Computed values

Crystal; Symmetry; Method; Bromine electric field gradient (V_zz) [×10²¹ V/m²]; Asymmetry parameter η of the Br EFG tensor; Unsigned quadrupole coupling constant (QCC) of Br [MHz]; Br NQR frequency ν_NQR (highest line) [MHz]; Fluorine electric field gradient (V_zz) [×10²¹ V/m²]; Asymmetry parameter η of the F EFG tensor
TlGeBrF2; P21/m; r2SCAN+rVV10; 19.5; 0.01; 146; 72.8; 10.3; 0.15